formula, space group, functional, splitting of the top two valence bands [eV]
Mg2TeS, R3m, r2SCAN+rVV10, 0.00
C20H28N6O6S2, P-1, r2SCAN+rVV10, 0.29
SrZnOSe, Cmc21, r²SCAN, 0.05
Bi4O4Se3, Amm2, r²SCAN, 0.78
RhBa4NBr2, P2/m, r2SCAN+rVV10, 0.29
Hg3(AsO4)2 (mercury(II) arsenate), P21/c, r²SCAN, 0.00
In2KRbBr4, P2/m, r2SCAN+rVV10, 0.22
Cu2SrGeS4, P3221, r²SCAN, 0.00
K3I2Br, P-3m1, r2SCAN+rVV10, 0.00
Ga2S3 (gallium(III) sulfide), Imm2, r²SCAN, 1.18
Er2Cs3Br9, R-3c, r2SCAN+rVV10, 0.06
chalcopyrite BeSiAs2, -, r²SCAN, 0.00
AgCa2SbS4, Fmm2, r²SCAN, 0.50
TlNaO2, R-3m, r²SCAN, 0.00
ZnNa2KF5, Immm, r²SCAN, 0.20
SrCa2SbN, P4/mmm, r²SCAN, 0.08
KNaSO4, P3m1, r²SCAN, 0.00
Ag3K2FrAs2, R-3m, r2SCAN+rVV10, 0.00
Tl2CsSeF, P21/m, r2SCAN+rVV10, 0.22
BaB2O4 (BBO), Imma, r²SCAN, 0.09
LaCuSe2, P3m1, r2SCAN+rVV10, 0.00
K2HfSb2O6, P-3m1, r2SCAN+rVV10, 0.48
Y5AgS8, I-4, r²SCAN, 0.69
In2KRbCl8, I-4, r2SCAN+rVV10, 0.00